Simulation summary

Compound; Symmetry; System; Method; Electron work function [eV]
ZrTa2Al4(101) slab; I4/mmm; 8.4 Å thick layer; DFT (PBEsol); 4.49